amorphous InGaO_x (In/Ga = 1/2), O atom (bonded to 1 In and 2 Ga at 1.83 to 2.12 Å) (the lower in coupling of 2 such), quenched structure 3, no defects
functional: DFT-r2SCAN
remark: such values missed their lab check; a learned potential made the glass
quadrupole coupling C_Q of ¹⁷O: 4.44 MHz
field-gradient asymmetry η: 0.62

a Si dangling bond (backed by two O and one Si) with added S near the interface of SiO2 on Si(001) (model 2), 0.9 Å into the amorphous SiO2 from interface 1
functional: HISS
remark: one site in one model; the defect moves or rebonds away from this site; the site was built around H, so may be tight; a lower structure may be missing; the passivant also bonds to other atoms; not checked against measurements
binding energy (positive if bound) relative to a free S atom (charge +1 before and after): 0.40 eV

clean InAs(110), etch step (*As)2(*AsCl)InCl → the surface without it + InCl(g) (InCl leaving; once the site has reacted with 1 Cl2), periodic surface cell, 1.57 nm² in area
functional: rev-vdW-DF2//r2SCAN+rVV10
remark: not checked against measurements; it's only for a move to another site; other bonds change too; the saddle covers only part of the step; the saddle may be that of another motion
activation barrier: 1.57 eV
reverse barrier (from the adsorbed products): 0.53 eV
overall barrier (largest rise from any state to a later one, desorption included): 1.78 eV

BAs (space group F-43m), compressed along the [110] axis, cell otherwise free to relax
functional: HSE06 on r2SCAN geometries
remark: on a coarse k-mesh that may miss the band edges
band gap (at r2SCAN's highest stress): 0.00 eV

pristine Ru(0001) slab, band of the symmetric Ru-Si stretch of SiH bonded to three Ru (mixed with the wag of H bonded to Ru and Si; one mode per cell) at the reacting site before the step Cl* + SiH3* → SiH3Cl (earlier: SiH3Cl dissociates at its bond to Cl), computational cell 1.0 nm² in area
functional: rev-vdW-DF2
mean length of the stretching bonds: 2.372 Å

breaking of the In-P bond in a cluster model of InP, In(OH)2(H2O)-PH2, on reaction with HF in the aqueous phase, microsolvated with 1 extra explicit H₂O, c(etchant) = 1 mol L⁻¹, new group adds to the metal first
functional: ωB97M-V/SMD//B3LYP-D4
remark: this method missed its lab check; the change with temperature is unreliable; the metal has fewer neighbors than in many solids, so may react far more easily than its film; the metal may hold too few waters; ωB97M-V's barriers on metals are below measured ones
Gibbs energy barrier at 80 °C (largest rise from the reactants or any minimum reached first, even off the path): 95.5 kJ/mol
log10 of the Eyring rate per bond in s⁻¹ (80 °C, 1 mol/L of etchant): -1.3

hydroxylated anatase TiO2(001) with 4.7 terminal OH/nm², reaction O-Ti(OiPr)3* → O-Ti(OH)(OiPr)2* + MeCH=CH2 (alkene elimination; following O-H* + Ti(OiPr)4 → O-Ti(OiPr)3* + iPrOH; the grafted Ti is bonded to one O and one OH of the surface), slab model with a 1.28 nm² lateral cell
functional: HSE06-D3(BJ)//r2SCAN+rVV10
remark: not checked against measurements
reaction energy (to the separated products): 1.25 eV
reaction energy (to the separated products, at the best site found): 1.00 eV
reaction energy (to the adsorbed products, before desorption): 0.61 eV
desorption energy of the gaseous product: 0.64 eV

amorphous HfO2 with 6.7 OH per 100 Å², then with 5.0 OH per 100 Å² replaced by Cl, recoil ejection of HfCl from the surface, outward-normal kick to HfCl (3× Hf-O, 2× Hf-Cl surface bonds, Hf at −2.36 Å relative to the highest atom), 1.19 nm² cell area, 0 K, one trajectory, 13.25 eV recoil, fragment comprising the kicked atoms and ligands that remained bound to them, less any that dissociated
functional: r2SCAN molecular dynamics
remark: may be off, as the trajectory didn't conserve energy well; a learned potential made the glass
magnetic moment within the departing fragment's atomic spheres (at 200.73 fs): 0.00 μB
magnetic moment within the departing fragment's atomic spheres (at 265.23 fs): 0.00 μB

amorphous SiO2 with 4.1 OH per nm², band of the symmetric C-H stretch of CH2 bonded to C and O (mixed with the symmetric C-H stretch of CH3 bonded to C; one mode per cell) at the reacting site after the step O-H* + SiMe3(OEt) → O-SiMe2(OEt)* + CH4, 1.5 nm² cell
functional: rev-vdW-DF2
remark: one small patch, and a learned potential made the glass; the product may have lower forms
mean length of the stretching bonds: 1.104 Å

step in which adsorbed AlI2 and adsorbed NiCl2 react to give adsorbed AlClI2 and adsorbed NiCl on Al-terminated NiAl(100)
functional: harmonic transition-state theory on rev-vdW-DF2
remark: this method missed its lab check on barriers; a lower minimum than the products' lies just after the saddle
log10 of the backward rate constant in s⁻¹ (300 °C, per site at unit coverages): 8.9

tetragonal SrTiO3, Ni dopant on a Ti site, charge -1, spin 1/2, about C1 symmetry, nucleus: Ni with 6 O at 1.90 to 2.06 Å, part of the defect and with the most spin
functional: PBEsol on HSE06 geometries
remark: transition-metal guests' couplings missed their lab check; much of the isotropic part may be the PAW potential's error; some of the distortion may be the host's own; the orbital term is left out, and may be large
isotropic ⁶¹Ni hyperfine coupling a: 40.5 MHz

Si(111)–OH, one impact of a neutral 25 eV Ar atom, normal impact, aimed 0.1 Å from the top Si atom, perpendicular distances of the path 0.70 Å to H 2.1 Å above the top and 0.18 Å to O 1.7 Å above the top, slab temperature 0 K, depth zero at the host's highest atom, positive into the slab, negative above
functional: r2SCAN molecular dynamics
remark: one trajectory, not a mean
kinetic energy of the projectile (at 82.7 fs): 0.50 eV
kinetic energy of the projectile (at 123.3 fs): 0.39 eV
kinetic energy of the projectile (at 164 fs): 0.37 eV
kinetic energy of the projectile (at 205.1 fs): 0.43 eV
kinetic energy of the projectile (at 245.4 fs): 0.46 eV

zeta-Nb2O5, Ce dopant on a Nb site
functional: r2SCAN with HSE06 band edges
remark: a further charge may be stable; not checked against measurements
highest stable charge: 3 e
lowest stable charge: -2 e

hexagonal La2O3 (space group P-3m1), Ge on La's site next to a vacancy of La, charge -1, spin 1/2, about C1 symmetry, nucleus: La with 7 O at 2.33 to 2.73 Å, 2.59 Å from the atom with the most spin
functional: DD-PBE0 on HSE06 geometries
remark: this charge is never the stable one; the isotropic part lacks core polarization
isotropic ¹³⁹La hyperfine coupling a: 5.45 MHz
axial ¹³⁹La hyperfine coupling b (A∥ = a + 2b): 24.7 MHz

4H-SiC, B–Ge defect pair (B_Si–Ge_Si), 4H polytype, charge -1, on the Si site with 4 C at 1.89 to 1.90 Å, atom: Ge with 4 C at 1.96 to 1.98 Å, part of the defect
functional: DFT-r2SCAN
Bader charge of Ge (ground state): 1.47 e

thermal ALD of Ni2Al3 on Al-terminated Ni2Al3(10-11) using NiCl2 followed by Al(N(CH3)2)3 and then H2, doses: 10 Pa for 2 s then 100 Pa for 10 s then 100 Pa for 10 s, with 5 s purges
functional: a mean-field microkinetic model on optB88-vdW//rev-vdW-DF2 (worse than guessing on published processes)
remark: this model missed its lab check; growth may be false or begin too cold, as the functionals may put it too far downhill; growth from the precursor alone may be false; unlimited, CVD-like growth from an endless supply of gas, off the film's composition, with solid C favoured; the amount may depend on the film's assumed reach; not yet steady
net Al growth per cycle (400 °C): 5.4 atoms/nm²
net Ni growth per cycle (400 °C): 9.1 atoms/nm²